## zincblende SiGe, P substituting for Ge complexed with a vacancy on the Si sublattice (PGe–VSi), an ordered alloy, charge 0, spin 1/2, about Cs symmetry, nucleus: Ge with 3 Si at 2.41 to 2.50 Å, 3.64 Å from the atom with the most spin, mean of 2 alike
hybrid DFT (HSE06) results
remark: rough, as it's sensitive to the k-mesh; the isotropic part lacks core polarization
germanium-73 hyperfine tensor eigenvalue closest to zero: -23.2 MHz
principal HFCC A(⁷³Ge), intermediate in magnitude: -24.0 MHz
principal ⁷³Ge HFCC of greatest magnitude: -27.6 MHz